First-principles data

| Formula | Space group | Case | Functional | Remark | Shortest center-to-vertex distance in the Ir coordination polyhedron [Å] |
|---|---|---|---|---|---|
| MnIr2 | Cmmm, No. 65 | uniaxial strain ∥ [010]: +2.4% | DFT-r2SCAN | doubtful: two programs disagree under PBEsol | 2.662 |